Simulation summary

the reaction Ta((CH3)3CN)(N(CH3)2)2(NH2)* → Ta((CH3)3CN)(N(CH3)2)2* + NH2* on N-terminated ε-TaN(10-11) was studied in harmonic transition-state theory on r2SCAN+rVV10//rev-vdW-DF2 (remark: the same calculation in rev-vdW-DF2 missed its lab check on barriers; the barrier may be far too high, as the path may not begin at the reactant's lowest pose), where its base-10 logarithm of the forward reaction rate constant in s⁻¹ at 200 °C equals 3.9, its base-10 logarithm of the forward reaction rate constant in s⁻¹ at 300 °C equals 5.6, its base-10 logarithm of the forward reaction rate constant in s⁻¹ at 400 °C equals 6.8 and its lg(k_rev/s⁻¹) at 300 °C, site-normalised, unit coverages equals -6.2.
the reaction AlH(N(CH3)2)* → Al(N(CH3)2)* + H* on Al/Cu-terminated η2-CuAl(001) (axes b < c < a) was studied in harmonic transition-state theory on rev-vdW-DF2 (remark: this method missed its lab check on barriers), where its base-10 logarithm of the forward reaction rate constant in s⁻¹ at 200 °C equals 5.2, its base-10 logarithm of the forward reaction rate constant in s⁻¹ at 300 °C equals 6.6, its base-10 logarithm of the forward reaction rate constant in s⁻¹ at 400 °C equals 7.6 and its lg(k_rev/s⁻¹) at 300 °C, site-normalised, unit coverages equals 8.8.
Within harmonic transition-state theory on RPBE//rev-vdW-DF2, the reaction ZrI* → Zr* + I* on Al-terminated D023-ZrAl3(110) is found to have a base-10 logarithm of the forward reaction rate constant in s⁻¹ at 200 °C of 1.6, a base-10 logarithm of the forward reaction rate constant in s⁻¹ at 300 °C of 3.5, a base-10 logarithm of the forward reaction rate constant in s⁻¹ at 400 °C of 4.8 and a lg(k_rev/s⁻¹) at 300 °C, site-normalised, unit coverages of 9.6.
the reaction MeCpH* → (MeCp)* + H* on Rh(100) (MeCpH: 1-methylcyclopentadiene) was studied in harmonic transition-state theory on r2SCAN+rVV10//rev-vdW-DF2 (remark: the same calculation in rev-vdW-DF2 missed its lab check on barriers), where its base-10 logarithm of the forward reaction rate constant in s⁻¹ at 200 °C equals 12.0, its base-10 logarithm of the forward reaction rate constant in s⁻¹ at 300 °C equals 12.1, its base-10 logarithm of the forward reaction rate constant in s⁻¹ at 400 °C equals 12.3, its lg(k_rev/s⁻¹) at 300 °C, site-normalised, unit coverages equals 3.5 and its log₁₀ of the surface reaction probability per collision from the gas phase at 300 °C equals 0.0.
Within harmonic transition-state theory on optB88-vdW//rev-vdW-DF2, the reaction EtCpH* → (EtCp)* + H* on Al/Ru-terminated RuAl(110) (EtCpH: 1-ethylcyclopentadiene) (remark: the same calculation in rev-vdW-DF2 missed its lab check on barriers) is found to have a base-10 logarithm of the forward reaction rate constant in s⁻¹ at 200 °C of 7.7, a base-10 logarithm of the forward reaction rate constant in s⁻¹ at 300 °C of 8.6, a base-10 logarithm of the forward reaction rate constant in s⁻¹ at 400 °C of 9.2, a lg(k_rev/s⁻¹) at 300 °C, site-normalised, unit coverages of 4.8 and a log₁₀ of the surface reaction probability per collision from the gas phase at 300 °C of 0.0.
the reaction Ru(Me-amd)2(CO)2* → Ru(Me-amd)2(CO)* + CO* on Ru(10-15) precovered with 5.9 Si per nm² (1.69 nm² cell, Me-amd: N,N'-dimethylacetamidinate) was studied in harmonic transition-state theory on r2SCAN+rVV10//rev-vdW-DF2 (remark: the same calculation in rev-vdW-DF2 missed its lab check on clean surfaces' barriers; an adsorbed state may be short-lived; no saddle, as the path falls straight to the products; may be too fast, as any rise to the separated fragments isn't counted), where its base-10 logarithm of the forward reaction rate constant in s⁻¹ at 200 °C equals 12.5, its base-10 logarithm of the forward reaction rate constant in s⁻¹ at 300 °C equals 12.6 and its base-10 logarithm of the forward reaction rate constant in s⁻¹ at 400 °C equals 12.6.
Within harmonic transition-state theory on rev-vdW-DF2, *Hf(NH3)F2 → *Hf(NH3)F + *F on the Hf/N-terminated HfN(100) facet (remark: this method missed its lab check on barriers) is found to have a base-10 logarithm of the forward reaction rate constant in s⁻¹ at 200 °C of -2.2, a base-10 logarithm of the forward reaction rate constant in s⁻¹ at 300 °C of 0.2, a base-10 logarithm of the forward reaction rate constant in s⁻¹ at 400 °C of 1.8 and a lg(k_rev/s⁻¹) at 300 °C, site-normalised, unit coverages of 8.4.
Within harmonic transition-state theory on optB88-vdW//rev-vdW-DF2, the reaction Al(CH3CH(CH2)CH3)(MeCp)* → Al(CH3CH(CH2)CH3)* + (MeCp)* on Al/Sc-terminated Al3Sc(111) (remark: the same calculation in rev-vdW-DF2 missed its lab check on barriers; no saddle, as the path falls straight to the products) is found to have a base-10 logarithm of the forward reaction rate constant in s⁻¹ at 200 °C of 10.3, a base-10 logarithm of the forward reaction rate constant in s⁻¹ at 300 °C of 10.6, a base-10 logarithm of the forward reaction rate constant in s⁻¹ at 400 °C of 10.8 and a lg(k_rev/s⁻¹) at 300 °C, site-normalised, unit coverages of 3.7.